Computed values

Compound; System; Theory; Remark; Result
Al2O3/Ga-terminated GaSb(001); "Ga atom (bonded to 1 H at 1.54 Å, 1 O at 1.86 Å and 2 Sb at 2.72 to 2.77 Å; 0.2 Å into the GaSb from the interface) in a stack"; HSE06 ΔSCF; "atoms' shifts narrowly missed their lab check; one small model of the interface"; ΔBE(Ga 2p) vs. the GaSb interior mean 0.07 eV
Al2O3 film on the GaN(0001) substrate; "Ga atom (bonded to 4 N at 1.91 to 2.05 Å; 3.2 Å from the defect's centre; 4.3 Å into the GaN from the interface at the N face (000-1) of GaN) at a Ga vacancy (charge +3; 4.2 Å into the GaN from the interface at the N face (000-1) of GaN) in a stack"; HSE06 ΔSCF; "atoms' shifts narrowly missed their lab check; one small model of the interface; the glass has partly ordered; atoms move off their sites; not converged with the cell's size"; Ga 2p core-level shift relative to the mean binding energy inside defect-free GaN 0.87 eV
Si3N4 on the polar faces of Al0.25Ga0.75N; "Ga atom (bonded to 3 N at 1.99 to 2.03 Å and 1 Si at 2.53 Å; 0.0 Å from the defect's centre; 0.5 Å into the Al0.25Ga0.75N from the interface at the metal face (0001) of Al0.25Ga0.75N) at a Ga dangling bond (backed by three N) (charge -1; 0.5 Å into the Al0.25Ga0.75N from the interface at the metal face (0001) of Al0.25Ga0.75N) in a stack"; r2SCAN ΔSCF on HSE06 geometries; "atoms' shifts narrowly missed their lab check; one small model of the interface; the defect has rebonded away from its first site"; ΔE_B(Ga 2p) relative to the same atom in the defect-free system -0.44 eV
polar-oriented Al0.25Ga0.75N with SiO2 overlayers; "Ga atom (bonded to 3 N at 1.93 to 2.00 Å and 1 O at 2.10 Å; 0.0 Å from the defect's centre; 0.7 Å into the Al0.25Ga0.75N from the interface at the metal face (0001) of Al0.25Ga0.75N) at a Ga dangling bond (backed by three N) (charge +1; 0.7 Å into the Al0.25Ga0.75N from the interface at the metal face (0001) of Al0.25Ga0.75N) in a stack"; PBEsol ΔSCF on HSE06 geometries; "atoms' shifts narrowly missed their lab check; one small model of the interface"; "Ga 2p core-level shift relative to the mean binding energy inside defect-free Al0.25Ga0.75N 1.15 eV; ΔE_init(Ga 2p) relative to the mean binding energy inside defect-free Al0.25Ga0.75N 0.95 eV; final-state shift ΔE_fin(Ga 2p) relative to the defect-free Al0.25Ga0.75N interior mean 0.20 eV"
In-Ga-Zn oxide (amorphous, 1:4:1 metal atomic ratio); "nearest metal to an H on metal at an O vacancy holding one H (charge -1; with two electrons trapped on metals)"; LAK ΔSCF on r2SCAN geometries; "not checked against measurements; a learned potential made the glass; without the cell's charged background, about 0.2 eV higher per unit of positive charge; some sites may ionize in a larger cell; some sites include a lasting rearrangement of the glass; most sites are probably less stable than at charge +1"; "site-averaged Ga 2p CLS (19 Ga sites, site BE minus mean Ga BE in the defect-free film) -0.26 eV; ΔE_B(Ga 2p) relative to the Ga average in the defect-free film (minimum of 19 Ga sites) -0.76 eV; Ga 2p BE shift vs. the defect-free film's Ga mean (highest of 19 sites occupied by Ga) 0.37 eV; Ga 2p XPS binding energy shift from the gallium average of the defect-free film, mean of the 13 sites coordinated to 3 O and 1 H -0.24 eV; Ga 2p XPS binding energy shift from the gallium average of the defect-free film, mean of the 6 sites coordinated to 4 O and 1 H -0.33 eV; site-averaged Zn 2p CLS (6 Zn sites, site BE minus mean Zn BE in the defect-free film) -0.01 eV"
amorphous In-Ga-Zn oxide (In:Ga:Zn = 2:1:2); "Ga atom (with a share of the trapped electrons; neighbours O at 1.94, 1.96 and 1.97 Å; nearest metal Zn at 2.61 Å; 1.34 Å from the defect) at an O vacancy (charge 0; the missing O was bonded to 2 Ga and 1 Zn; nearest metals Ga at 1.3 Å, Zn at 1.9 Å, Ga at 2.7 Å, Zn at 2.8 Å and In at 3.4 Å)"; LAK ΔSCF on r2SCAN geometries; "not checked against measurements; a learned potential made the glass; includes a lasting rearrangement of the glass"; Ga 2p core-level shift (CLS) from the mean Ga binding energy in the pristine film -0.39 eV
In-Ga-Zn oxide (amorphous, 1:1:2 metal atomic ratio); "metal with a share of the trapped electrons at an O vacancy holding one H (charge -1; with two electrons trapped on metals)"; LAK ΔSCF on r2SCAN geometries; "not checked against measurements; a learned potential made the glass; without the cell's charged background, about 0.2 eV higher per unit of positive charge; some sites may ionize in a larger cell; some sites include a lasting rearrangement of the glass; most sites are probably less stable than at charge +1"; "site-averaged Ga 2p CLS (12 Ga sites, site BE minus mean Ga BE in the defect-free film) -0.64 eV; ΔE_B(Ga 2p) relative to the Ga average in the defect-free film (minimum of 12 Ga sites) -1.07 eV; Ga 2p BE shift vs. the defect-free film's Ga mean (highest of 12 sites occupied by Ga) -0.15 eV; site-averaged In 3d CLS (23 In sites, site BE minus mean In BE in the defect-free film) -0.38 eV; ΔE_B(In 3d) relative to the In average in the defect-free film (minimum of 23 In sites) -0.83 eV; In 3d BE shift vs. the defect-free film's In mean (highest of 23 sites occupied by In) 0.10 eV"
amorphous indium gallium oxide with an atomic In:Ga ratio of 2:1; "Ga atom (neighbours O at 1.83, 1.87, 1.88 and 1.88 Å; nearest metal In at 3.07 Å; 2.28 Å from the defect) at an O vacancy (charge +2; the missing O was bonded to 2 In and 2 Ga; nearest metals Ga at 2.3 Å, Ga at 2.3 Å, In at 2.4 Å, In at 2.4 Å and In at 3.6 Å)"; HSE06 ΔSCF on r2SCAN geometries; "not checked against measurements; a learned potential made the glass; without the cell's charged background, about 0.2 eV higher per unit of positive charge"; Ga 2p core-level shift (CLS) from the mean Ga binding energy in the pristine film 0.55 eV
amorphous In-Ga-Zn oxide (In:Ga:Zn = 3:2:1); "Ga atom (neighbours O at 1.87, 1.93, 1.94 and 1.95 Å; H at 1.78 Å; nearest metal Ga at 3.02 Å; 1.78 Å from the defect) at an O vacancy holding two H (charge 0; as two H on metals; the missing O was bonded to 2 In, 1 Ga and 1 Zn; nearest metals Zn at 1.7 Å, Ga at 2.0 Å, In at 2.8 Å, In at 2.8 Å and In at 3.2 Å)"; HSE06 ΔSCF on r2SCAN geometries; "not checked against measurements; a learned potential made the glass; includes a lasting rearrangement of the glass"; Ga 2p core-level shift (CLS) from the mean Ga binding energy in the pristine film -0.19 eV
amorphous gallium zinc oxide with an atomic Ga:Zn ratio of 1:1; "Ga atom (neighbours O at 1.84, 1.89 and 1.90 Å; H at 1.55 Å; nearest metal Ga at 2.90 Å; 1.55 Å from the defect) at an O vacancy holding one H (charge +1; as H on metal; the missing O was bonded to 3 Ga; nearest metals Ga at 1.9 Å, Ga at 2.4 Å, Ga at 2.8 Å, Zn at 2.9 Å and Zn at 3.4 Å)"; HSE06 ΔSCF on r2SCAN geometries; "not checked against measurements; a learned potential made the glass; without the cell's charged background, about 0.2 eV higher per unit of positive charge"; Ga 2p core-level shift (CLS) from the mean Ga binding energy in the pristine film -0.22 eV
In-Ga-Zn oxide (amorphous, 2:1:3 metal atomic ratio); "Ga atom (neighbours O at 1.81, 1.82, 1.83 and 2.00 Å; nearest metal In at 2.96 Å; 2.51 Å from the defect) at interstitial H (charge +1; as a hydroxyl; nearest metals Zn at 2.3 Å, Ga at 2.5 Å, Ga at 2.6 Å, In at 2.6 Å and In at 2.9 Å)"; HSE06 ΔSCF on r2SCAN geometries; "not checked against measurements; a learned potential made the glass; without the cell's charged background, about 0.2 eV higher per unit of positive charge"; Ga 2p core-level shift (CLS) from the mean Ga binding energy in the pristine film -0.17 eV
Al2SiO5 film on the GaN(0001) substrate; "Ga atom (bonded to 3 N at 1.90 to 1.94 Å and 1 S at 2.25 Å; bonded to the added S; 1.6 Å into the GaN from the interface at the N face (000-1) of GaN) at an N dangling bond (backed by three Ga) with S in place of the N (charge 0; 0.6 Å into the GaN from the interface at the N face (000-1) of GaN) in a stack"; PBEsol ΔSCF on HSE06 geometries; "atoms' shifts narrowly missed their lab check; one small model of the interface"; "ΔE_B(Ga 2p) relative to the same atom in the defect-free system 0.01 eV; Ga 2p chemical shift due to initial-state effects, relative to the same atom in the defect-free system 0.19 eV; Ga 2p chemical shift due to final-state effects, relative to the same atom in the defect-free system -0.18 eV"
GaAs; Be substituting for Ga (Be_Ga), charge -1, atom: Ga with 4 As at 2.45 to 2.47 Å, 3.9 Å from the defect; HSE06 ΔSCF on r2SCAN geometries; "such values missed their lab check, which had only other elements; one k-point can split like atoms by about 0.3 eV"; Ga 2p core-level shift (CLS) referenced to the ideal bulk crystal -0.27 eV
amorphous gallium zinc oxide with an atomic Ga:Zn ratio of 1:2; "Ga atom (neighbours O at 1.82, 1.85 and 1.89 Å; H at 1.55 Å; nearest metal Zn at 2.97 Å; 1.55 Å from the defect) at an O vacancy holding two H (charge 0; as two H on metals; the missing O was bonded to 2 Ga and 1 Zn; nearest metals Zn at 1.7 Å, Ga at 2.3 Å, Ga at 2.3 Å, Zn at 3.4 Å and Ga at 3.4 Å)"; LAK ΔSCF on r2SCAN geometries; "not checked against measurements; a learned potential made the glass"; Ga 2p core-level shift (CLS) from the mean Ga binding energy in the pristine film 0.06 eV
amorphous In-Ga oxide (In:Ga = 1:1); "Ga atom (with a share of the trapped electrons; neighbours O at 1.87, 2.08 and 2.11 Å; nearest metal In at 2.96 Å; 3.32 Å from the defect) at an O vacancy holding one H (charge -1; as H on metal; the missing O was bonded to 3 In and 1 Ga; nearest metals Ga at 1.9 Å, In at 2.4 Å, In at 2.6 Å, In at 2.7 Å and In at 3.1 Å)"; HSE06 ΔSCF on r2SCAN geometries; "not checked against measurements; a learned potential made the glass; it may ionize in a larger cell; metals trap two of the electrons, and in HSE06 such forms are almost never as stable as charge +1; includes a lasting rearrangement of the glass; without the cell's charged background, about 0.2 eV higher per unit of positive charge"; Ga 2p core-level shift (CLS) from the mean Ga binding energy in the pristine film -0.83 eV
amorphous Al2O3 on β-Ga2O3(-201); "Ga atom (bonded to 5 O at 1.81 to 2.09 Å; 2.5 Å from the defect's centre; 0.1 Å into the β-Ga2O3 from the interface) at interstitial H (charge +1; 0.1 Å into the amorphous Al2O3 from the interface) in a stack"; PBEsol ΔSCF on HSE06 geometries; "atoms' shifts narrowly missed their lab check; one small model of the interface; the glass has partly ordered"; "ΔE_B(Ga 2p) relative to the same atom in the defect-free system 0.72 eV; Ga 2p chemical shift due to initial-state effects, relative to the same atom in the defect-free system 0.72 eV; Ga 2p chemical shift due to final-state effects, relative to the same atom in the defect-free system 0.00 eV"